| crystal | symmetry | system | functional | remark | ionization potential (IP) [eV] | experiment |
|---|---|---|---|---|---|---|
| matlockite-type BaFCl(100) | P4/nmm | 4.3 Å slab | PBE | - | 7.2 | - |
| AlOCl | Pmmn | 2D slab, 1 layer thick | r2SCAN+D3(BJ) | - | 8.2 | - |
| zinc-blende GaP | F-43m | (110) surface, 11.5 Å film | PBEsol | - | 5.3 | ionisation energy 5.98 eV (single crystal, (110) face, 1x1 surface) |
| SnGe2SeTe2 | P3m1 | (11-20) surface, 8.4 Å film | r2SCAN | - | 5.0 | - |
| CdPbSSe(11$\bar{2}$0) | R3m | 4.2 Å slab | PBE | - | 5.3 | - |
| hexagonal-diamond Ge(10$\bar{1}$1) | P6$_{3}$/mmc | H-terminated 17.1 Å slab | MS2 | - | 4.5 | - |
| MgZnO2 | Pmmn | (010) surface, 6.4 Å film | revPBE+D3(BJ) | - | 5.0 | - |
| SnCd$_{2}$O$_{4}$ | - | film with its surfaces parallel to the (010) planes, roughly 10 Å in thickness, outermost Cd sites occupied by Mg | PBEsol+U | - | 6.5 | - |
| Sn$_{3}$S$_{2}$Se$_{4}$ | R3 | 2D slab, 2L | r2SCAN+D3(BJ) | doubtful | 6.6 | - |
| Zn$_{4}$MgS$_{5}$(100) | Imm2 | 7.6 Å slab | HSE06@PBE | - | 7.0 | - |
| MgGeBr$_{6}$ | R3 | 2D slab, 1 layer thick | PBEsol+D3(BJ) | - | 6.9 | - |
| GaAl4Sb5 | Imm2 | (100) surface, 6.5 Å film | r2SCAN | - | 5.1 | - |